Task: estimate the rev-vdW-DF2 result for the band of the Si-O stretch of OH bonded to Si (mixed with the motion of the slab's own bonds; bend of OH bonded to Si; 5 modes per cell) at the reacting site before the step Ta-O-H* + HfCl4 → Ta-O-HfCl3* + HCl (earlier: TaCl5 binds at O-H and loses Cl as HCl, then H2O replaces the grafted group's Cl with OH, releasing HCl (four times)) on low-cristobalite SiO2(101) (single-silanol coverage: 4.9 nm⁻²) (computational cell 1.6 nm² in area).
Answer: mean length of the stretching bonds 1.639 Å

Task: estimate the ωB97M-V/SMD//B3LYP-D4 result for the first transition state in the aqueous cleavage of the Ga-N bond of GaF2(H2O)-NHGa(OH)2(H2O) (a cluster model of GaN) by H3PO4 (3 further explicit waters, etchant at 1 mol/L, a path on which the metal first binds the new group; at this point: Ga-O forms).
Answer: Ga-N Wiberg bond order (bond to the leaving group) 0.54, intrinsic atomic orbital charge on the central Ga 1.42 e, intrinsic atomic orbital charge on the leaving N -0.95 e and Ga-O Wiberg bond order (forming bond) 0.12

Q: What does r²SCAN give for arsenic at an interstitial site (As_i) in ferroelectric lithium metatantalate in R3c (remark: the guest may have taken a host atom's site)?
A: The Bader charge of the As atom (defect charge +5) is 2.86 e.

Q: What does HSE06 give for the carbon-aluminum pair (CO–AlZr) in ordered Hf0.5Zr0.5O2 in Pc (polar orthorhombic phase, Hf and Zr in alternate (001) planes, charge 0, spin 1/2, on the O site with 1 Hf and 2 Zr at a mean 2.11 Å, about C1 symmetry, nucleus: Zr with 7 O at 2.11 to 2.29 Å, 3.09 Å from the atom with the most spin)?
A: The quadrupole coupling eQVzz/h of ⁹¹Zr is 15.6 MHz, the field-gradient asymmetry η is 0.71, the net spin on the atom (in its Voronoi cell) is 0.009 electrons, the net s spin on the atom (in its PAW sphere) is 0.003 electrons and the net d spin on the atom (in its PAW sphere) is 0.007 electrons.

Task: estimate the r2SCAN on HSE06 geometries result for Ca on Al's site next to Ga on Al's site in wurtzite AlN in P63mc (charge +1, spin 1, about C1 symmetry, nucleus: Ca with 5 N at 2.16 to 2.86 Å, part of the defect, 2.22 Å from the atom with the most spin) (remark: the isotropic part lacks core polarization).
Answer: isotropic ⁴³Ca hyperfine coupling a -11.5 MHz and axial ⁴³Ca hyperfine coupling b (A∥ = a + 2b) 3.51 MHz

Task: estimate the G0W0@ωB97X-D3(BJ)//ωB97X-D3(BJ) result for gaseous SO(OH) (name: hydroxooxosulfur) (remark: not checked against measurements).
Answer: binding energy of occupied level 13 (counted from the highest, with levels of like energy grouped) 22.7 eV, binding energy of occupied level 14 (counted from the highest, with levels of like energy grouped) 32.0 eV and binding energy of occupied level 15 (counted from the highest, with levels of like energy grouped) 34.1 eV

Q: What does HSE06 give for the magnesium-calcium pair (MgAl–CaAl) in sapphire (aluminium oxide) (charge -1, spin 1/2, about C1 symmetry, nucleus: Ca with 6 O at 2.08 to 2.33 Å, part of the defect, 2.12 Å from the atom with the most spin)?
A: The quadrupole coupling eQVzz/h of ⁴³Ca is -4.93 MHz, the field-gradient asymmetry η is 0.42, the net spin on the atom (in its Voronoi cell) is 0.018 electrons, the net s spin on the atom (in its PAW sphere) is 0.004 electrons, the net p spin on the atom (in its PAW sphere) is 0.007 electrons and the net d spin on the atom (in its PAW sphere) is 0.010 electrons.

Q: What does transition-state theory with Eckart tunneling on r2SCAN-D4//ωB97X-D3(BJ) (ωB97X-V for some structures) give for the gas-phase protolysis MoHCp(CO)3 + CH3OH → MoH(CH3O)(CO)3 + CpH (remark: the same calculation in ωB97M-V missed its lab check on rates)?
A: The log10 of the rate constant in cm³ molecule⁻¹ s⁻¹ (100 °C, high-pressure limit) is -30.7, the log10 of the rate constant in cm³ molecule⁻¹ s⁻¹ (200 °C, high-pressure limit) is -27.2, the log10 of the rate constant in cm³ molecule⁻¹ s⁻¹ (300 °C, high-pressure limit) is -24.9 and the log10 of the rate constant in cm³ molecule⁻¹ s⁻¹ (400 °C, high-pressure limit) is -23.3.

Q: What does rev-vdW-DF2 give for a bilayer of GaSe-type GaInSe2 (Se-Ga-In-Se from the bottom) on SnSe2 in AbC BaaB stacking (site order bottom to top, uppercase = anion, coherently strained layers) (remark: not checked against measurements)?
A: The electrostatic potential step (vacuum above minus below) is -190.7 mV, the interlayer shear mode of rigid layers is 14.2 cm-1 and the interlayer breathing mode of rigid layers is 24.2 cm-1.

Task: estimate the optB88-vdW//rev-vdW-DF2 result for the reaction CO* → C* + O* on Si-terminated ZrSi2(021) (axes c < a < b) (remark: the same calculation in rev-vdW-DF2 missed its lab check).
Answer: activation barrier from the adsorbed reactant 0.86 eV and energy of the transition state relative to the gas-phase reactant -0.25 eV

Task: estimate the r²SCAN result for a substitutional scandium impurity at the aluminum site (ScAl) in Ni2Al3 in P-3m1 (lowest-energy inequivalent site, rich limits bounded by the elemental phases or spontaneous vacancy formation, competing compounds not considered) (remark: not checked against measurements).
Answer: solution energy (Ni-rich, Sc from bulk Sc) -0.31 eV and solution energy (Al-rich, Sc from bulk Sc) 0.76 eV

Q: What does r2SCAN+rVV10 on r2SCAN geometries give for Ge interstitial in a-ZrO2 (charge q = +4, average of all cells) (remark: not checked against measurements; a learned potential made the glass; a lower path may be missing; a saddle is unconfirmed)?
A: The barrier to migrate 10 Å from its lowest site is 4.11 eV.

Task: estimate the PBEsol on HSE06 geometries result for F on O's site next to Hf on Y's site in cubic Y2O3 in Ia-3 (charge -2, spin 1, on the Y site with 6 O at a mean 2.28 Å, about C1 symmetry, nucleus: Y with 5 O at 2.23 to 2.38 Å, with the most spin).
Answer: net spin on the atom (in its Voronoi cell) 0.199 electrons

Task: estimate the HSE06 on r2SCAN geometries result for an H atom (neighbours Zn at 1.54 Å (which has 3 O), In at 2.31 Å (6 O); nearest O at 2.47 and 2.55 Å) at an O vacancy with one H 4.1 Å away (charge 0; as H on metal; the missing O was bonded to 2 In and 1 Zn; the metals nearest to the vacant site are In at 1.8 Å, In at 1.9 Å, Zn at 2.2 Å, Zn at 2.5 Å and In at 3.5 Å) in amorphous InGaZnO4 of low density (5.24 g/cm³) (remark: not checked against measurements; a learned potential made the glass; this form is never the stable one in HSE06).
Answer: isotropic ¹H hyperfine coupling 7.1 MHz, principal ¹H hyperfine value (smallest in size) 6.3 MHz, principal ¹H hyperfine value (middle in size) 6.6 MHz and principal ¹H hyperfine value (largest in size) 8.5 MHz

Q: What does r2SCAN+rVV10 give for a single zirconium adatom at a close-packed step of Rh(100) (remark: the program warned about an electronic state; the slab's magnetism may be an artefact)?
A: The energy at the step's foot relative to the terrace is -0.510 eV.

Q: What does r²SCAN give for the 11 O atoms (those within 4 Å of the defect) at an O vacancy holding one H (charge +1; as H on metal; the missing O was bonded to 2 In and 1 Ga; nearest metals Ga at 2.0 Å, In at 2.1 Å, In at 2.2 Å, In at 3.4 Å and In at 3.6 Å) in indium gallium oxide (amorphous, 2 In per 1 Ga) (remark: not checked against measurements; a learned potential made the glass; includes a lasting rearrangement of the glass; without the cell's charged background, about 0.2 eV higher per unit of positive charge)?
A: The mean initial-state O 1s binding-energy shift (relative to the same atoms without the defect) is 0.07 eV.